Simulation summary

* amorphous SiO2 with 1.4 free OH per nm², ligand transfer O* + CF4 → O-CF3* + F*, which hands F to a top Si atom (originally bonded to 4 O), surface area of 1.45 nm² per cell: ωB97M-V//r2SCAN+rVV10 (remark: not checked against measurements; a lower path may exist; one patch of a glass that a learned potential made; the site is in a strained three-membered ring; the surface is metastable, as it has a lower form) intrinsic barrier from the adsorbed state 3.37 eV, E_TS relative to the separated reactants 3.06 eV, reverse reaction barrier 4.08 eV, overall barrier (largest rise from any state to a later one) 3.37 eV
* Ag(111) clean surface, reaction MoCl5 → MoCl4* + Cl* (dissociative adsorption), A = 1.15 nm² per surface cell: r2SCAN+rVV10 (remark: this method missed its lab check on barriers) forward reaction barrier from the adsorbed state 0.41 eV, TS energy vs. separated reactants -2.72 eV, E_a,rev 0.55 eV
* Ge(111), with one H on each top Ge atom, etch step (*Ge)GeH3 + HF(g) → *GeH + GeH3F(g) (HF breaking the last Ge-Ge back bond), 1.25 nm² cell: r2SCAN+rVV10 (remark: this method missed its lab check on barriers) ΔE‡ relative to the adsorbed reactants 1.75 eV, E_TS (relative to separated reactants) 1.58 eV, energy barrier for the back reaction from the adsorbed product complex 1.63 eV
* La2Si2O7 in non-crystalline form, reaction Si-O + CH3OH → Si-OCH3 + H-O of one molecule with one Si-O bond, attack on Si bonded to 4 O, cleaving one typical 1.66 Å bond to O that bridges 2 Si at 118°: r2SCAN on r2SCAN+rVV10 geometries (remark: barely checked against measurements; a learned potential made the glass; other bonds change too; probably about 0.2 eV too low, to judge by coupled cluster on molecules; the search is unsure in glasses with a metal; includes the molecule's move from another atom, where it may react more easily) activation energy relative to the molecule's lowest-energy state next to the bond 1.24 eV
* OH/NH-terminated β-Si3N4(0001) (6.0 OH/nm², 6.0 NH/nm²), etch step (*N)2(*NH)Si(OH) + HF(g) + NH3(g) → (*N)2SiF(OH)···*NH2 + NH3(g) (HF adding across the Si-N back bond (to *NH), with NH3 as the proton's relay), simulation cell of 1.50 nm²: HSE06-D3(BJ)//r2SCAN+rVV10 with a CCSD(T) cluster correction (remark: r2SCAN+rVV10 missed its lab check on barriers; a higher saddle may lie on the way; a lower path may exist; a proton is already shared or passed in the adsorbed state; the saddle covers only a later part of the step; the surface is metastable, as it has a lower form) ΔE‡ relative to the adsorbed reactants 1.55 eV, overall reaction barrier, taken as the greatest climb from any state to a later one on the energy profile including desorption 1.76 eV
* Si(100)-(2×1), with one OH and one H on each dimer, and every OH on the same side of the row, etch step (*Si)2(*SiH)Si(OH) + HF(g) + HF(g) → (*Si)2(*SiH)SiF + HF(g) + H2O(g) (HF replacing OH, with a second HF as the proton's relay), 1.18 nm² cell: r2SCAN+rVV10 (remark: this method missed its lab check on barriers; a barrierless path may exist; a higher saddle may lie on the way; the saddle covers only a later part of the step; the surface is metastable, as it has a lower form) intrinsic barrier from the adsorbed state 0.76 eV, effective barrier including desorption, defined as the largest rise from any state to a later state 1.14 eV
* bare ZnS(110) (zinc-blende phase), etch step COF2(g) → COF (on 1 S) + F (on 1 Zn) (COF2 breaking its C-F bond), surface area of 1.22 nm² per cell: ωB97M-V//r2SCAN+rVV10 (remark: not checked against measurements; a lower path may exist) intrinsic barrier from the adsorbed state 1.19 eV, E_TS relative to the separated reactants 0.63 eV, reverse reaction barrier 0.57 eV, overall barrier (largest rise from any state to a later one) 1.19 eV
* (01-12) InF3 surface, ligand transfer F* + GaCl3 → Cl* + GaFCl2, which hands Cl to a top In atom (originally bonded to 6 F), surface area of 1.17 nm² per cell: ωB97M-V//r2SCAN+rVV10 (remark: r2SCAN+rVV10 missed its lab check on barriers; a higher saddle may lie on the way) intrinsic barrier from the adsorbed state 0.75 eV, E_TS relative to the separated reactants -0.97 eV, energy barrier of the back reaction from the adsorbed products 0.14 eV
* otherwise uncovered (110) surface of InAs, reaction CH3* → CH2* + H* (decomposition of an adsorbed fragment; the group's H moves to a surface As atom that is bonded to its site, and its C atom bonds to a surface In atom that is two bonds from its site) at two bonded surface atoms (In-CH3 and As-H), A = 1.57 nm² per surface cell: r2SCAN+rVV10 (remark: this method missed its lab check on barriers) activation energy 3.31 eV, E_a,rev 1.42 eV
* Si0.5Ge0.5(100), with OH on each dimer's Si and H on its Ge, on alternate sides of the row, etch step (*Ge)2(*GeH)Si(OH) + HF(g) + HF(g) → (*Ge)2(*GeH)SiF + HF(g) + H2O(g) (HF replacing OH, with a second HF as the proton's relay), at the Si that starts bonded to O at 1.66, Ge at 2.39, Ge at 2.39 and Ge at 2.46 Å, whose 1.66 Å bond breaks, 1.22 nm² cell: rev-vdW-DF2//r2SCAN+rVV10 (remark: r2SCAN+rVV10 missed its lab check on barriers; one random arrangement of the alloy) ΔE‡ relative to the adsorbed reactants 0.93 eV, overall reaction barrier, taken as the greatest climb from any state to a later one on the energy profile including desorption 0.99 eV
* bare RuO2(110), reaction MeOH → OMe* + H* (dissociative adsorption), 1.18 nm² cell: r2SCAN+rVV10 (remark: this method missed its lab check on barriers; r2SCAN+rVV10's magnetism here may be an artefact) forward reaction barrier from the adsorbed state 0.11 eV, TS energy vs. separated reactants -1.59 eV, E_a,rev 0.29 eV
* bare InP(110), etch step *InF + HF(g) → *InF-F + H (on 1 P), where F is shared with In (HF splitting its H-F bond; once the site has reacted with 1 HF), 1.47 nm² cell: RPBE//r2SCAN+rVV10 (remark: not checked against measurements; a barrierless path may exist; a higher saddle may lie on the way; a lower path may exist) intrinsic barrier from the adsorbed state 0.60 eV, E_TS relative to the separated reactants -0.07 eV, E_TS − E_intermediate for the reverse step 0.42 eV
* Ti(0001) with 3.4 Br per nm² on its terrace, etch step *TiBr2 + *Br → TiBr3(g) (the Ti is an adatom, and takes Br from the terrace), 1.19 nm² cell: RPBE//r2SCAN+rVV10 (remark: not checked against measurements; a higher saddle may lie on the way; its electronic state is in doubt; r2SCAN+rVV10's magnetism here may be an artefact) activation energy 0.11 eV, energy barrier of the back reaction from the adsorbed products 0.06 eV
* clean monoclinic HfO2(-111) surface, ligand transfer O* + WOF4 → O-WOF3* + F*, which hands F to a top Hf atom (originally bonded to 6 O), surface area of 1.31 nm² per cell: rev-vdW-DF2//r2SCAN+rVV10 (remark: not checked against measurements; a higher saddle may lie on the way; the saddle covers only part of the step; the saddle may be that of another motion) intrinsic barrier from the adsorbed state 0.44 eV, E_TS relative to the separated reactants -2.36 eV, reverse reaction barrier 0.13 eV
* bare anatase TiO2(101), reaction SiH(NMe2)3 → SiH(NMe2)2* + NMe2* (dissociative adsorption), 1.16 nm² cell: rev-vdW-DF2//r2SCAN+rVV10 (remark: r2SCAN+rVV10 missed its lab check on barriers) barrier height ΔE‡ referenced to the adsorbed reactant state 0.74 eV, energy of the transition state with respect to the infinitely separated reactants -0.50 eV, E_a,rev 0.74 eV, overall energy barrier (largest rise from any state to a subsequent one) 0.74 eV
* (000-1)-oriented 4H-SiC with its surface capped by H atoms, reaction Cl(g) + H* → HCl(g) (abstraction by a radical) at a surface C atom, in-plane supercell area of 0.98 nm²: rev-vdW-DF2//r2SCAN+rVV10 (remark: r2SCAN+rVV10 missed its lab check on barriers; a state is metallic, and so sensitive to the k-mesh; no saddle was found; the surface has already gained unpaired spins) barrier height ΔE‡ referenced to the adsorbed reactant state 1.08 eV
* otherwise clean AlAs(110), reaction AsH2C(CH3)3(g) + Cl* → AsHC(CH3)3* + HCl(g) (exchange with a surface group; the molecule's H atom bonds to the surface group's Cl atom, and the rest of the molecule stays on the surface) at a surface Al atom, a neighbouring As bears H, 1.36 nm² cell: RPBE//r2SCAN+rVV10 (remark: not checked against measurements; no saddle was found) forward reaction barrier from the adsorbed state 1.86 eV
* (10-10)-oriented AlN functionalized with a single OH at every surface Al site and a single H at every surface N site, reaction O-H* + AlMe3 → O-AlMe2* + CH4 (first ligand exchange), in-plane supercell area of 0.93 nm²: r2SCAN+rVV10 (remark: this method missed its lab check on barriers) barrier height ΔE‡ referenced to the adsorbed reactant state 0.65 eV, energy of the transition state with respect to the infinitely separated reactants -0.83 eV, back-reaction barrier from the surface-bound products 2.23 eV
* Y2Si2O7 in non-crystalline form, reaction Si-O + NH3 → Si-NH2 + H-O of one molecule with one Si-O bond, single site chosen for a low-energy product: bond length 1.65 Å, Si under attack bound to 4 O, departing O bound to 1 Si and 2 Y with angles of 92° and 122° to that bond: PBE0-D3(BJ) on r2SCAN+rVV10 geometries (remark: barely checked against measurements; a learned potential made the glass; other bonds change too; probably about 0.2 eV too low, to judge by coupled cluster on molecules; the search is unsure in glasses with a metal; includes the molecule's move from another atom, where it may react more easily) activation energy relative to the molecule's lowest-energy state next to the bond 1.00 eV
* a-Si2N2O with coverages of 1.7 nm⁻² for NH2, 3.4 nm⁻² for OH and 3.4 nm⁻² for NH, etch step (*O)SiF3 + HF(g) → *OH + SiF4(g) (HF breaking the last Si-O back bond, with a neighbouring group of the surface as the proton's relay; once the site has reacted with 2 HF; the site also has a dative bond to *NH2), the Si whose 1.77 Å bond is severed, initially bonded to F (1.64, 1.64, 1.67 Å), N (1.74 Å) and O (1.77 Å), simulation cell of 1.18 nm²: r2SCAN+rVV10 (remark: this method missed its lab check on barriers; a higher saddle may lie on the way; its edge-sharing tetrahedra may be unusually reactive; one patch of a glass that a learned potential made; one site of one small amorphous model; other bonds change too; the reference surface relaxed to a lower form; the surface is metastable, as it has a lower form) ΔE‡ relative to the adsorbed reactants 1.35 eV, E_TS (relative to separated reactants) 0.48 eV, energy barrier for the back reaction from the adsorbed product complex 1.04 eV
* TiN(111) where the next N layer is entirely NH, reaction N-H* + BCl3 → N-BCl2* + HCl (first ligand exchange), A = 0.93 nm² per surface cell: rev-vdW-DF2//r2SCAN+rVV10 (remark: r2SCAN+rVV10 missed its lab check on barriers) forward reaction barrier from the adsorbed state 0.78 eV, TS energy vs. separated reactants -0.05 eV, reverse barrier height with respect to the products in their adsorbed state 1.03 eV, energetic span of the reaction path, desorption included (largest rise from any state to a later one) 0.78 eV
* amorphous SiOC (9 at.% C, no H, modeled as Si42C10O64), reaction Si-C + H2S → Si-SH + H-C of one molecule with one Si-C bond, at the bond with the most stable TS found: rev-vdW-DF2 on r2SCAN+rVV10 geometries (remark: barely checked against measurements; the glass is a bond-switching model; probably about 0.2 eV too low, to judge by coupled cluster on molecules) activation energy relative to the molecule's lowest-energy state next to the bond 1.91 eV
* Zr2Al2O7 in non-crystalline form, reaction Zr-O + NH3 → Zr-NH2 + H-O of one molecule with one Zr-O bond, single representative site, r(Zr–O) = 2.02 Å, 7 O on the attacked Zr, 1 Al + 2 Zr on the leaving O, angles to the bond 106°/121°: r2SCAN+rVV10 (remark: barely checked against measurements; a learned potential made the glass; other bonds change too; probably about 0.2 eV too low, to judge by coupled cluster on molecules; the search is unsure in glasses with a metal; includes the molecule's move from another atom, where it may react more easily; the attacked bond doesn't fully break) activation energy relative to the molecule's lowest-energy state next to the bond 0.42 eV
* bare wurtzite ZnO(10-10), reaction AlCl3 → AlCl2* + Cl* (dissociative adsorption), in-plane supercell area of 1.34 nm²: r2SCAN+rVV10 (remark: this method missed its lab check on barriers) barrier height ΔE‡ referenced to the adsorbed reactant state 0.26 eV, energy of the transition state with respect to the infinitely separated reactants -3.53 eV, E_a,rev 0.22 eV
* ZnF2(110) with one added ZnF2 unit, ligand transfer F* + Hhfac → hfac* + HF, which hands hfac to the added Zn atom (originally bonded to 5 F), 1.65 nm² cell: RPBE//r2SCAN+rVV10 (remark: r2SCAN+rVV10 missed its lab check on barriers) intrinsic barrier from the adsorbed state 0.06 eV, E_TS relative to the separated reactants -0.01 eV, energy barrier of the back reaction from the adsorbed products 0.09 eV
* 3C-SiC(001)-2×1, otherwise covered with H, reaction Cl* + H* → HCl(g) (recombinative desorption) at the two atoms of one dimer (Si-Cl and Si-H), A = 1.52 nm² per surface cell: HSE06-D3(BJ)//r2SCAN+rVV10 (remark: r2SCAN+rVV10 missed its lab check on barriers; no saddle was found) activation energy 4.10 eV
* hydroxylated α-Al2O3(0001) slab carrying 15.3 bridging OH groups per square nanometre, reaction O-SiHCl2* + H2O → O-SiHCl(OH)* + HCl (co-reactant's ligand exchange; following O-H* + SiHCl3 → O-SiHCl2* + HCl; the grafted Si is bonded to one O of the surface), in-plane supercell area of 1.37 nm²: r2SCAN+rVV10 (remark: this method missed its lab check on barriers) barrier height ΔE‡ referenced to the adsorbed reactant state 0.54 eV, energy of the transition state with respect to the infinitely separated reactants -0.16 eV, activation energy of the back reaction from an intermediate 0.60 eV, overall barrier for reaction and desorption, taken as the largest uphill energy difference from any earlier to any later state 0.59 eV
* mono-H-terminated diamond(100)-(2×1) with one H per dimer atom, etch step (*C)2(*CH)CH + HF(g) → (*C)2(*CH)CF + H2(g) (HF replacing H), simulation cell of 1.01 nm²: HSE06-D3(BJ)//r2SCAN+rVV10 with a ωB97M-V cluster correction (remark: r2SCAN+rVV10 missed its lab check on barriers) ΔE‡ relative to the adsorbed reactants 4.25 eV, E_TS (relative to separated reactants) 4.11 eV, energy barrier for the back reaction from the adsorbed product complex 3.42 eV, overall reaction barrier, taken as the greatest climb from any state to a later one on the energy profile including desorption 4.25 eV
* amorphous HfF4 (a-HfF4), ligand transfer F* + CCl4 → Cl* + CFCl3, which hands Cl to a top Hf atom (originally bonded to 6 F), surface area of 1.39 nm² per cell: r2SCAN+rVV10 (remark: this method missed its lab check on barriers; one site of one small amorphous model; the saddle may be that of another motion) intrinsic barrier from the adsorbed state 0.48 eV, E_TS relative to the separated reactants -0.01 eV, energy barrier of the back reaction from the adsorbed products 0.31 eV, effective barrier including desorption, defined as the largest rise from any state to a later state 0.48 eV
* (110) MgF2 surface, ligand transfer F* + SOCl2 → Cl* + SOFCl, which hands Cl to a top Mg atom (originally bonded to 5 F), surface area of 1.58 nm² per cell: rev-vdW-DF2//r2SCAN+rVV10 (remark: r2SCAN+rVV10 missed its lab check on barriers; a lower path may exist) intrinsic barrier from the adsorbed state 1.07 eV, E_TS relative to the separated reactants 0.13 eV, energy barrier of the back reaction from the adsorbed products 0.01 eV